Cr3Ni (Pm-3n), -1% biaxial strain in the (001) plane by PBEsol -> N(E) within ~0.2 eV of E<sub>F</sub> 1.413 states/eV per atom, E<sub>strain</sub> 4.054 meV per atom, direction-averaged in-plane stress σ<sub>ip</sub> (positive for tension) -5.907 GPa
La<sub>5</sub>Ag<sub>4</sub>Cd (P4/mmm), +1% biaxial strain in the (001) plane by r2SCAN -> N(E) within ~0.2 eV of E<sub>F</sub> 0.914 states/eV per atom, direction-averaged in-plane stress σ<sub>ip</sub> (positive for tension) 0.596 GPa